Computed values

| Crystal | Case | Theory | Remark | ΔE_conv [eV] |
|---|---|---|---|---|
| clean In2O3(111) surface of the bixbyite phase | reaction In* + TiCl4(g) → [1 Ti in In's place, with 1 Cl adsorbed]* + InCl3(g) at a top In atom (originally bonded to 5 O), A = 1.78 nm² per surface cell | rev-vdW-DF2//r2SCAN+rVV10 | not checked against measurements | -1.74 |
| bare β-Ga2O3(010) | reaction Ga* + TaF5(g) → [1 Ta in Ga's place, with 2 F adsorbed]* + GaF3(g) at a top Ga atom (originally bonded to 3 O), 1.37 nm² cell | r2SCAN+rVV10 | not checked against measurements; the surface is metastable, as it has a lower form | -1.66 |
| bare alpha-Al2O3(0001) | reaction Al* + BF3(g) → [1 B in Al's place]* + AlF3(g) at a top Al atom (originally bonded to 3 O), A = 1.37 nm² per surface cell | r2SCAN+rVV10 | not checked against measurements | -0.38 |
| clean MgO(100) | reaction Mg* + TaCl5(g) → [1 Ta in Mg's place, with 3 Cl adsorbed]* + MgCl2(g) at a top Mg atom (originally bonded to 5 O), A = 1.41 nm² per surface cell | rev-vdW-DF2//r2SCAN+rVV10 | not checked against measurements | -1.38 |
| bare amorphous HfO2 | reaction Hf* + MoF6(g) → [1 Mo in Hf's place, with 2 F adsorbed]* + HfF4(g) at a top Hf atom (originally bonded to 5 O), 1.19 nm² cell | r2SCAN+rVV10 | not checked against measurements; one patch of a glass that a learned potential made | -3.50 |
| adsorbate-free hexagonal La2O3(0001) surface | reaction La* + AlCl3(g) → [1 Al in La's place]* + LaCl3(g) at a top La atom (originally bonded to 6 O), A = 1.20 nm² per surface cell | HSE06-D3(BJ)//r2SCAN+rVV10 | not checked against measurements | 1.14 |
| bare wurtzite ZnO(10-10) | reaction Zn* + SiCl4(g) → [1 Si in Zn's place, with 2 Cl adsorbed]* + ZnCl2(g) at a top Zn atom (originally bonded to 3 O), 1.34 nm² cell | r2SCAN+rVV10 | not checked against measurements | -2.96 |
| clean Y2O3(111) surface of the bixbyite phase | reaction Y* + SiF4(g) → [1 Si in Y's place, with 1 F adsorbed]* + YF3(g) at a top Y atom (originally bonded to 5 O), A = 1.94 nm² per surface cell | r2SCAN+rVV10 | not checked against measurements | 0.56 |
| bare alpha-Fe2O3(01-12) | reaction Fe* + TiCl4(g) → [1 Ti in Fe's place, with 1 Cl adsorbed]* + FeCl3(g) at a top Fe atom (originally bonded to 5 O), A = 1.35 nm² per surface cell | r2SCAN+rVV10 | not checked against measurements | -0.81 |
| bare rutile TiO2(110) | reaction Ti* + NbF5(g) → [1 Nb in Ti's place, with 1 F adsorbed]* + TiF4(g) at a top Ti atom (originally bonded to 5 O), 1.15 nm² cell | r2SCAN+rVV10 | not checked against measurements; sensitive to the slab's thickness | -0.92 |
| bare Cr2O3(01-12) | reaction Cr* + NbF5(g) → [1 Nb in Cr's place, with 2 F adsorbed]* + CrF3(g) at a top Cr atom (originally bonded to 5 O), 1.32 nm² cell | HSE06-D3(BJ)//r2SCAN+rVV10 | not checked against measurements | -0.06 |
| clean NiO(100) | reaction Ni* + HfCl4(g) → [1 Hf in Ni's place, with 2 Cl adsorbed]* + NiCl2(g) at a top Ni atom (originally bonded to 5 O), A = 1.38 nm² per surface cell | HSE06-D3(BJ)//r2SCAN+rVV10 | not checked against measurements | -1.73 |
| bare rutile SnO2(110) | reaction Sn* + ZrCl4(g) → [1 Zr in Sn's place]* + SnCl4(g) at a top Sn atom (originally bonded to 5 O), 1.29 nm² cell | HSE06-D3(BJ)//r2SCAN+rVV10 | not checked against measurements; sensitive to the slab's thickness | -1.08 |
| amorphous SiO2 presenting 1.4 free OH per nm² | reaction Si* + TaCl5(g) → [1 Ta in Si's place, with 1 Cl adsorbed]* + SiCl4(g) at a top Si atom (originally bonded to 4 O), A = 1.45 nm² per surface cell | r2SCAN+rVV10 | not checked against measurements; one patch of a glass that a learned potential made; the site is in a strained three-membered ring; the surface is metastable, as it has a lower form | -0.25 |
| m-ZrO2(-111), clean surface | reaction Zr* + SiF4(g) → [1 Si in Zr's place]* + ZrF4(g) at a top Zr atom (originally bonded to 6 O), A = 1.33 nm² per surface cell | rev-vdW-DF2//r2SCAN+rVV10 | not checked against measurements | 1.96 |
| clean Cu2O(111) | reaction Cu* + BF3(g) → [1 B in Cu's place, with 2 F adsorbed]* + CuF(g) at a top Cu atom (originally bonded to 1 O), A = 1.24 nm² per surface cell | RPBE//r2SCAN+rVV10 | not checked against measurements; a state may be metastable; another spin state is close in energy; its electronic state is in doubt; the new atom lies far from the old one's site | 1.95 |